hydroxylated m-HfO2(001) [7.6 bridging OH nm⁻²], etch step *Hf + *OH + HCl(g) + H2O(g) → *Hf-Cl + H2O(g) + H2O(g) (HCl turning OH into H2O, with H2O as the proton's relay), 1.06 nm² cell by HSE06-D3(BJ)//r²SCAN+rVV10 (remark: not checked against measurements; a better way to the gas may need less) -> E_des of both gaseous products 1.90 eV
non-crystalline In-Ga oxide of metal composition In:Ga = 2:1, O atom (bonded to 2 In and 1 Ga at 1.83 to 2.13 Å), defect-free, quenched sample 1 by r²SCAN with semicore states (remark: such values missed their lab check; a learned potential made the glass) -> ¹⁷O QCC (C_Q) 5.18 MHz
non-crystalline In-Zn oxide of metal composition In:Zn = 2:1, O atom (neighbours Zn at 1.98 Å (which has 3 O), Zn at 2.09 Å (5 O), In at 2.20 Å (6 O), In at 2.23 Å (5 O); 2.45 Å from the defect) at an O vacancy (charge 0; the missing O was bonded to 3 In and 1 Zn; nearest metals In at 1.7 Å, Zn at 1.8 Å, In at 2.2 Å, In at 3.0 Å and In at 3.3 Å) by LAK on r²SCAN geometries (remark: such values missed their lab check; a learned potential made the glass; it may ionize in a larger cell; the sign means little, as η is near 1) -> ¹⁷O QCC (C_Q) 3.31 MHz, EFG tensor asymmetry 0.95
clean Cu(111) surface, reaction RuO4 → RuO3* + O* at a full inhibitor layer of diethyl sulfide (bound by Et2S → C4H9S* + ½ H2; 2.7 per nm²), 1.48 nm² cell, gas at 10 Pa by transition-state theory on r²SCAN+rVV10 (remark: not checked against measurements; from a constrained structure, not a true saddle; the inhibitors move aside, over an unknown barrier; with estimated vibrations) -> E_a(from adsorbed state, 250 °C) in the Arrhenius rate law 0.63 eV, log10 of the prefactor of the reaction from the adsorbed state in s⁻¹ at 250 °C 13.2, log10(k/s⁻¹) from the adsorbed state at 250 °C 7.1, log10 of the backward rate constant (s⁻¹) at 250 °C 10.7, log10 of the one-way (forward) rate per site in s⁻¹ at 250 °C, with no reverse reaction 4.3
La substituting for Ta in a stack of amorphous Al2O3 sandwiched between TaN(001) electrodes, with 4.8 nm⁻² of excess O, 0.8 Å from the electrode's outer plane at interface 1, at a site bonded to 5 N + 1 O, 8.0×10¹³ per cm² by r2SCAN (remark: one site in one model; includes a wider rearrangement of the stack; only its sign was checked against measurements) -> Δφ_bn (positive if EWF rises) -0.13 eV
non-polar orthorhombic (Pbcn) HfO2 with Sc on 6.25% of the cation sites, compensating vacancies on 1.56% of the O sites and uncompensated vacancies on 3.12% of the O sites, stress-free, one quasi-random Hf30Sc2O61 cell by r²SCAN+rVV10 -> crystal volume per cation-sublattice site 36.02 Å^3
wurtzite Al0.67Sc0.33N:Ge with 18.8% cation-site substitution and 6.25% of cation sites vacant for charge compensation, stress-free, one quasi-random Al20Sc16Ge9N48 cell by HSE06 (remark: this method missed its lab check) -> calculated bandgap (counting any defect levels) 3.39 eV
amorphous InGaZnO4 (a-InGaZnO4), In atom (bonded to 5 O; 3.87 Å from the defect) at interstitial H (charge -1; as H on metal; nearest metals Ga at 1.7 Å, Zn at 1.7 Å, Ga at 3.0 Å, In at 3.3 Å and Ga at 3.4 Å) by r2SCAN (remark: such values missed their lab check, which had only other elements; a learned potential made the glass; the structure isn't a minimum in HSE06; usually not the lowest form at this charge) -> QCC C_Q for In-115 -234 MHz, EFG tensor asymmetry 0.74
amorphous SiO2 film surface with an areal OH density of 4.1/nm², Mo(CO)6 adsorbed on a full inhibitor layer of butyl(dimethylamino)dimethylsilane (bound by SiMe2(nBu)(NMe2) + H* → SiC6H15* + C2H7N; 2.1 per nm²), 1.45 nm² cell, gas at 10 Pa by transition-state theory on rev-vdW-DF2//r²SCAN+rVV10 (remark: not checked against measurements; one patch of a glass that a learned potential made; the slab has a lower form; with estimated vibrations) -> log10(θ) at adsorption-desorption equilibrium for the intact molecule, 250 °C, reactions ignored -9.6
cubic rocksalt (B1) AlN with 8.33% neodymium substitution on the cation sublattice, stress-free, one quasi-random Al44Nd4N48 cell by HSE06 on r²SCAN+rVV10 geometries (remark: this method missed its lab check; 4f levels left out) -> calculated bandgap (counting any defect levels) 3.49 eV
gaseous MoCl4(OH), name: tetrachloro(hydroxo)molybdenum by ωB97M-V//ωB97X-D3(BJ) -> cation relaxation energy (E_relaxed − E_neutral geometry) -0.34 eV, energy of the relaxed anion relative to the anion at the neutral geometry -0.38 eV
clean Mo(110) surface, reaction MoO2Cl2 → MoOCl* + O* + Cl* (in which further bonds part too), 1.12 nm² cell by r²SCAN+rVV10 (remark: this method missed its lab check on barriers; a higher saddle may lie on the way; a lower path may exist; a structure isn't fully relaxed; other bonds change too) -> E_TS − E(separated reactants) -5.16 eV, largest on-path barrier, referenced to a local minimum along the path 0.11 eV
gas-phase reaction SiH3(NHiPr) → SiH4 + HN=CMe2 by PBE0-D3(BJ) (remark: not checked against measurements) -> one-step activation enthalpy at 298 K 289.1 kJ/mol, activation entropy ΔS‡ at T = 298 K and p = 1 bar for a single step -11 J/(mol K)
CH3NC(CH3)NCH2 on the Al-terminated (001) surface of θ-phase CuAl2 by RPBE//rev-vdW-DF2 (remark: the same calculation in rev-vdW-DF2 missed its lab check) -> adsorption energy E_ads (negative = bound) -2.29 eV, formation energy E_f with respect to gaseous CH4, NH3 and H2 4.49 eV
bare RuAl(110), C atom (bonded to H, 2 C and Ru; C-C 1.44 to 1.46 Å, C-Ru 2.12 Å; one of 2 alike) of intact adsorbed Ru(EtCp)2, coverage 1.00 per nm² by r²SCAN ΔSCF on r²SCAN+rVV10 geometries (remark: its lab check passed, but had no case like this; partly dissociated, with a bond stretched by over 18%; at best metastable, as a reacted form is lower) -> C 1s XPS peak position on a Fermi-referenced binding-energy scale calibrated with one measured line 284.12 eV
fluorine-passivated β-Ga2O3(010) with 11.6 fluorine atoms per nm², ligand transfer F* + SiCl4 → Cl* + SiFCl3, which hands Cl to a top Ga atom (originally bonded to 3 F and 2 O), 1.37 nm² cell by ωB97M-V//r²SCAN+rVV10 (remark: r2SCAN+rVV10 missed its lab check on barriers; the surface is metastable, as it has a lower form) -> activation energy E_a, referenced to the adsorbed state 0.39 eV, transition-state energy vs. reactants at infinite separation -0.33 eV, reverse barrier height referenced to the adsorbed products 0.53 eV